Calculated properties

We ran r²SCAN on Li3Hf4As5 [R-3m, rhombohedral] (non-spin-polarized) and found that its formation energy from the elements is -0.96 eV atom⁻¹.

We ran GGA-PBE on Ta2ReB2 [P4/mbm, tetragonal] and found that its formation energy from the elements is -0.70 eV atom⁻¹.